* bare monoclinic HfO2(-111), Cl atom (bonded to 2 Hf of the surface) of reacted WCl6 (split into Cl5W (on Hf and O) and Cl (on Hf)), coverage 0.76 per nm²: r²SCAN ΔSCF on r²SCAN+rVV10 geometries (remark: not checked against measurements; other products may be lower) core-level Cl 2p3/2 binding-energy shift (relative to Cl bonded to W in gaseous WCl6) -1.93 eV, initial-state part of the Cl 2p3/2 shift (relative to Cl bonded to W in gaseous WCl6) -1.28 eV, final-state (screening) part of the Cl 2p3/2 shift (relative to Cl bonded to W in gaseous WCl6) -0.65 eV
* hydroxylated (0001) surface of wurtzite ZnO with 5.6 bridging OH groups per nm², Cl atom (bonded to B) of intact adsorbed BCl3, coverage = 0.92/nm2: PBEsol ΔSCF on r²SCAN+rVV10 geometries (remark: not checked against measurements; the slab has an unscreened polarization field; at best metastable, as a reacted form is lower; a bond of the surface opens) core-level Cl 2p3/2 binding-energy shift (relative to Cl bonded to B in gaseous BCl3) -4.73 eV